C on the O site near the a-SiO2/a-InGaZnO4 heterointerface (interface model 2), z = 1.9 Å into amorphous InGaZnO4, with z = 0 at interface 1
functional: HSE06 hybrid DFT
remark: one site in one model; one charge is only metastable; the glass itself may hold the carrier; includes a wider rearrangement of the stack; an unsure charge correction; this method missed its lab check
E(+6/+4) − E_V, with E_V of amorphous InGaZnO4: 3.41 eV

the aqueous cleavage of the Sc-O bond of Sc(OH)2(H2O)-OSi(OH)3 (a cluster model of a silicate of Sc) by HF, 3 further explicit waters, etchant at 1 mol/L, an alternative to the lowest path found, a path on which the metal first binds the new group
functional: r2SCAN-D4/SMD//B3LYP-D4
remark: this method missed its lab check; the metal has fewer neighbors than in many solids, so may react far more easily than its film; the metal may hold too few waters; ωB97M-V's barriers on metals are below measured ones; forms with a further bridge, which can be much lower, were left out
Gibbs energy of activation at 25 °C taken as the largest increase from the reactants or any preceding minimum: 45.5 kJ mol⁻¹

nickel interstitial in amorphous Si2N2O, q = 0, average of the lowest-energy sites of the cells
functional: DD-PBE0 on r2SCAN geometries
remark: not checked against measurements; a learned potential made the glass
formation energy with μ_Ni set to the energy of an isolated Ni atom: -2.08 eV

SnS-type monolayer of SiGeS2 (Si and S above, Ge and S below), structure relaxed starting from a polar configuration
functional: GGA-PBEsol
remark: not checked against measurements; another form is lower than the polar one
valence band edge E_v relative to the vacuum above the top surface: -5.365 eV
E_C − E_vac,top: -4.194 eV

amorphous InGaZnO4 (cooled at 3 K/ps), Zn atom (bonded to 3 O and 1 H; to 4 O without the defect; 1.65 Å from the defect) at an O vacancy holding one H (charge -1; as H on metal; the missing O was bonded to 2 In and 1 Zn; nearest metals In at 1.8 Å, In at 1.9 Å, Zn at 2.2 Å, Ga at 3.3 Å and Zn at 3.5 Å)
functional: HSE06 on r2SCAN geometries
remark: such values missed their lab check; a learned potential made the glass; it may ionize in a larger cell; metals trap two of the electrons, and in HSE06 such forms are almost never as stable as charge +1; the sign means little, as η is near 1
⁶⁷Zn quadrupolar coupling constant C_Q: -28.8 MHz

a-HfO2/a-InGa3Zn2O8 stack, O vacancy with added 2 F (charge 0; 0.2 Å into the amorphous HfO2 from the interface; nearest its centre are F at 1.1 Å, F at 1.3 Å and Hf at 1.9 Å) in a stack
functional: PBEsol on HSE06 geometries
remark: atoms' shifts narrowly missed their lab check; one small model of the interface; includes a wider rearrangement of the stack; a lower structure may be missing
defect-induced O 1s core-level binding-energy shift without final-state effects, for an individual atom 4.0 Å from the defect centre: -0.03 eV

α-Al2O3 (R-3c), N on O's site next to a vacancy of O, net spin 1 μB at charge 0 and 0 μB at charge -1
functional: DD-r2SCAN
remark: such values missed their lab check
structural relaxation energy of the q = 0 state from the atomic positions of the q = -1 state: 1.72 eV
Huang-Rhys parameter for charge state 0, from the relaxed geometry of charge state -1: 28
effective phonon energy at charge 0, 0/-1 configuration coordinate: 54 meV
structural relaxation energy of the q = -1 state from the atomic positions of the q = 0 state: 1.64 eV
Huang-Rhys parameter for charge state -1, from the relaxed geometry of charge state 0: 28
effective phonon energy at charge -1, 0/-1 configuration coordinate: 52 meV

4H-SiC, (B(Si)–V(C)) defect complex, 4H polytype, charge 0, Cs symmetry, local vibrational mode: the 2nd highest of 2, mostly of atoms other than the defect's B, in a phonon gap
functional: PBEsol at r2SCAN's lattice
remark: its lab check passed, but had no case like this
ω_harm: 699 cm⁻¹

amorphous In-Ga oxide (In:Ga = 1:2), In atom (with a share of the trapped electrons; neighbours O at 2.09, 2.12, 2.14 and 2.60 Å; nearest metal Ga at 2.54 Å; 3.17 Å from the defect) at interstitial H (charge -1; as a hydroxyl; nearest metals Ga at 2.5 Å, In at 2.7 Å, Ga at 3.1 Å, In at 3.2 Å and Ga at 3.2 Å)
functional: LAK on r2SCAN geometries
remark: such values missed their lab check, which had only other elements; a learned potential made the glass; the structure isn't a minimum in HSE06; metals trap two of the electrons, and in HSE06 such forms are almost never as stable as charge +1; includes a lasting rearrangement of the glass
¹¹⁵In nuclear quadrupole coupling constant (C_Q): 299 MHz
quadrupolar asymmetry parameter η_Q: 0.57

isolated Pt adatom on strained Au(111) (in-plane ε_xx = ε_yy = −1.5%)
functional: RPBE
remark: the same calculation in r2SCAN+rVV10 missed its lab check on metal adatoms
atomic adsorption energy with respect to the isolated atom (negative means binding): -3.216 eV

reconstructed, initially unterminated m-HfO2(001) with S substituting for O (8.5 per nm²), recoil ejection of Hf from the surface, 0 K, 1.06 nm² cell, Hf kicked outward along the normal, 2 Hf-O and 4 Hf-S bonds to the surface, 1.38 Å below the topmost atom
functional: r2SCAN meta-GGA
remark: not checked against measurements
energy required to fully detach neutral Hf without re-optimisation of any atomic positions: 18.02 eV

gas-phase dissociation IrH(chd) → Ir(chd) + H, chd: 1,3-cyclohexadiene
functional: CCSD(T)//ωB97X-D3(BJ)
remark: not checked against measurements; some of this molecule's thresholds have a large triples correction
bond dissociation energy at 0 K: 3.76 eV

second transition state in the aqueous cleavage of the Ge-H bond of GeH2(GeH3)-H (a cluster model of germanium) by OH⁻ with N(CH3)4⁺, 3 further explicit waters, etchant at 1 mol/L, its parts already together, direct path with no adduct; at this point: H transfer
functional: B3LYP-D4/C-PCM
interatomic distance r(Ge-H) for the bond to the departing group: 3.412 Å
magnitude of the imaginary frequency ν‡: 1094 cm⁻¹

gaseous AsOF2, name: difluorooxoarsenic
functional: binary-encounter-Bethe (BEB) theory on G0W0 levels//ωB97X-D3(BJ)
remark: not checked against measurements
Maxwellian electron-impact ionization rate coefficient at T_e = 2 eV: 3.8e-17 m³/s
Maxwellian electron-impact ionization rate coefficient at T_e = 3 eV: 5e-16 m³/s
Maxwellian electron-impact ionization rate coefficient at T_e = 5 eV: 4.7e-15 m³/s
Maxwellian electron-impact ionization rate coefficient at T_e = 10 eV: 3.3e-14 m³/s

adsorbate-free NiAl(110), ordered monolayer of C6H6O (R-OH → RO* + ½ H2, R = phenyl), 2-molecule cell, 3.46 molecules/nm²
functional: rev-vdW-DF2
remark: not checked against measurements
energy of reaction per attached molecule starting from the unfunctionalised substrate and the gas (negative if downhill): -1.11 eV
areal reaction energy ΔE/A (uncoated surface and gas as reference, ΔE < 0 favorable): -3.8 eV/nm²
work function of the unfunctionalized surface: 4.89 eV

β-Si3N4(10-10) slab, initially unpassivated, carrying adsorbed chlorine at an areal density of 4.5 atoms/nm², periodic surface cell, 1.32 nm² in area
functional: r2SCAN+rVV10
remark: a rebuilt layer, which a real surface needn't reach
shift of the vacuum level from the unmodified surface, relative to the potential deep in the slab: 0.17 eV